Relaxed structures from a DFT study of Ca on Al's site next to Ge on Al's site in Al2O3 (R-3c)

They can include metastable forms, forms that only their symmetry keeps from distorting, and reference structures, such as a clean host or a free molecule. Many lattices were held, and may come from another functional. Learned potentials proposed many of the starting structures, and made any amorphous part.

A supercell with the defect (74 Al, 1 Ca, 1 Ge and 114 O atoms, charge +2, net moment 2 μB), relaxed in HSE06:
190
Lattice="4.7596 10.9917 -4.3321 7.1393 -9.6178 -4.3321 -11.8989 -1.374 -4.3321" pbc="T T T"
Al 0.008 0.013 -11.099
Al 0.002 -2.769 -10.604
Al -2.359 1.38 -10.605
Al 2.389 1.371 -10.593
O -3.114 -5.374 -9.753
O -0.924 -4.138 -9.766
O 1.654 -2.871 -9.759
O 4.04 -1.268 -9.752
O 1.457 -0.01 -9.767
O 6.232 0.001 -9.763
O -0.707 1.269 -9.773
O 4.037 1.258 -9.751
O -3.099 2.851 -9.757
O -0.927 4.119 -9.755
O -3.11 -2.843 -9.733
O -0.741 -1.274 -9.741
O -3.279 -0.01 -9.742
O 1.656 2.84 -9.744
O -3.119 5.37 -9.74
Al -4.767 -5.499 -8.904
Al 0.003 -5.501 -8.911
Al 2.388 -1.383 -8.94
Al 7.135 -1.379 -8.91
Al -4.753 2.746 -8.935
Al 4.754 2.747 -8.904
Al 0.008 2.76 -8.918
Al -2.403 6.862 -8.904
Ge -2.381 -1.375 -8.826
Al 0.051 0.032 -8.452
Al -4.752 -8.241 -8.42
Al -2.381 -4.17 -8.428
Al 2.393 -4.134 -8.443
Al -4.803 0.011 -8.439
Al 4.767 0.004 -8.436
Al 9.52 -0.006 -8.413
Al -2.379 4.135 -8.437
Al 2.377 4.1 -8.421
Al -4.76 8.246 -8.409
O -1.615 -0.047 -7.656
O -3.834 -9.618 -7.596
O -6.406 -8.364 -7.593
O -1.662 -8.355 -7.577
O -4.034 -6.762 -7.585
O 0.725 -6.753 -7.571
O -6.228 -5.506 -7.597
O -1.455 -5.503 -7.571
O 3.318 -5.502 -7.587
O -4.038 -4.25 -7.598
O 0.75 -4.255 -7.602
O 5.5 -4.236 -7.565
O -1.605 -2.677 -7.646
O -6.409 -2.633 -7.586
O 3.119 -2.638 -7.594
O 7.876 -2.628 -7.571
O -3.879 -1.368 -7.635
O 0.945 -1.368 -7.621
O 5.685 -1.372 -7.591
O 10.44 -1.379 -7.582
O -6.421 -0.103 -7.581
O 3.118 -0.095 -7.598
O 7.872 -0.113 -7.584
O -4.044 1.493 -7.619
O 0.744 1.491 -7.577
O 5.489 1.487 -7.594
O 10.254 1.48 -7.587
O -6.234 2.738 -7.594
O 8.072 2.731 -7.578
O -1.444 2.768 -7.597
O 3.311 2.751 -7.579
O -4.035 4.004 -7.591
O 0.731 4 -7.572
O 5.491 4.01 -7.575
O -6.415 5.6 -7.591
O -1.66 5.6 -7.57
O 3.107 5.604 -7.584
O -3.838 6.867 -7.577
O -6.419 8.127 -7.575
O -1.65 8.132 -7.58
O -4.027 9.729 -7.574
O 0.909 6.838 -7.534
Al 0.04 -2.786 -6.831
Al 9.532 -2.761 -6.754
Al -2.369 1.424 -6.843
Al 7.127 1.364 -6.762
Al -4.762 5.491 -6.752
Al -7.131 -6.876 -6.743
Al -2.392 -6.879 -6.731
Al 2.369 -6.849 -6.718
Al -4.76 -2.776 -6.741
Al 4.768 -2.742 -6.739
Al -7.163 1.37 -6.73
Al 2.399 1.397 -6.737
Al -0.013 5.473 -6.726
Al 4.752 5.478 -6.731
Al -2.378 9.614 -6.74
Al -4.773 -5.496 -6.256
Al -7.128 -1.371 -6.257
Al 7.126 -1.37 -6.268
Al 2.434 -1.308 -6.319
Al -4.835 2.749 -6.311
Al 0.016 2.736 -6.256
Al -9.528 2.752 -6.254
Al 4.769 2.75 -6.261
Al -2.372 6.864 -6.261
Al 2.379 -9.593 -6.233
Al -0.011 -5.505 -6.248
Al 4.759 -5.493 -6.227
Al 2.351 6.847 -6.247
Al 7.143 6.865 -6.224
Ca -2.326 -1.318 -5.868
O 1.532 -2.742 -5.521
O -3.14 2.664 -5.506
O 4.039 -9.733 -5.427
O 6.404 -8.153 -5.445
O 1.648 -8.12 -5.395
O -0.923 -6.873 -5.408
O 3.839 -6.862 -5.4
O -3.121 -5.659 -5.411
O 1.651 -5.591 -5.409
O 6.41 -5.618 -5.415
O -5.569 -4.043 -5.432
O -0.722 -3.993 -5.416
O 4.017 -4.005 -5.413
O -3.446 -2.983 -5.38
O -8.061 -2.744 -5.411
O 6.213 -2.748 -5.421
O -0.258 -1.575 -5.357
O -10.236 -1.489 -5.392
O -5.461 -1.46 -5.428
O 4.04 -1.48 -5.427
O -7.871 0.111 -5.409
O 1.716 0.135 -5.415
O 6.405 0.12 -5.436
O -3.271 0.543 -5.367
O -0.922 1.328 -5.422
O -10.445 1.371 -5.416
O -5.73 1.407 -5.408
O 3.86 1.386 -5.413
O -7.889 2.644 -5.409
O 1.658 2.634 -5.407
O 6.424 2.631 -5.433
O -5.492 4.229 -5.429
O -0.737 4.208 -5.405
O 4.029 4.233 -5.417
O -3.296 5.476 -5.413
O 1.45 5.48 -5.396
O 6.21 5.492 -5.416
O -0.734 6.742 -5.398
O 4.023 6.763 -5.436
O 6.417 8.347 -5.4
O 1.646 8.355 -5.422
O 3.833 9.609 -5.42
Al 4.766 -8.245 -4.575
Al -2.404 -4.198 -4.568
Al -9.516 -0.001 -4.569
Al 4.765 -0.003 -4.575
Al 2.382 4.118 -4.568
Al 4.76 8.234 -4.573
Al 2.419 -4.174 -4.512
Al 0.13 0.045 -4.523
Al -4.867 0.052 -4.52
Al -2.348 4.169 -4.519
Al 2.38 -6.892 -4.076
Al -4.775 -2.8 -4.095
Al 4.765 -2.742 -4.088
Al -7.175 1.401 -4.083
Al 2.429 1.388 -4.087
Al 0.018 5.501 -4.078
Al 4.753 5.489 -4.097
Al -0.018 -2.79 -3.968
Al -2.343 1.375 -3.981
O 3.107 -2.871 -3.25
O -1.684 -2.84 -3.286
O -3.999 -1.24 -3.324
O -1.455 -0.075 -3.335
O -1.643 2.86 -3.251
O 3.107 5.379 -3.258
O 3.107 -5.401 -3.236
O 0.936 -4.132 -3.248
O 0.764 -1.278 -3.187
O -6.228 0.021 -3.237
O 3.313 -0.001 -3.245
O -4.03 1.29 -3.189
O 0.749 1.255 -3.241
O 3.106 2.866 -3.243
O 0.922 4.118 -3.24
Al -2.399 -1.387 -2.379
Al 2.414 -1.377 -2.382
Al 0.018 2.748 -2.392
Al 0.034 -0.027 -1.888
